First-principles data

Q: What does HSE give for S on Ge's site next to interstitial O in diamond-cubic Ge (Fd-3m) (at the measured lattice, charge +1, spin 1/2, about C1 symmetry, nucleus: Ge with 4 Ge at 2.43 to 2.45 Å, 2.43 Å from the atom with the most spin) (remark: rough, as it's sensitive to the k-mesh; the isotropic part lacks core polarization)?
A: The ⁷³Ge hyperfine principal value A_1 (ordered by increasing magnitude) is -5.90 MHz, the intermediate-magnitude principal value of the ⁷³Ge hyperfine tensor is -6.86 MHz and the principal component of A(⁷³Ge) with the largest absolute value is -10.9 MHz.

Q: What does HSE give for the Y_Ge-Y_Ge complex in hexagonal GeO2 (charge -1, spin 1/2, about C1 symmetry, nucleus: Ge with 5 O at 1.78 to 1.93 Å, 1.81 Å from the atom with the most spin) (remark: this charge is never the stable one; the isotropic part lacks core polarization)?
A: The ⁷³Ge hyperfine principal value A_1 (ordered by increasing magnitude) is 23.1 MHz, the intermediate-magnitude principal value of the ⁷³Ge hyperfine tensor is 23.7 MHz and the principal component of A(⁷³Ge) with the largest absolute value is 24.4 MHz.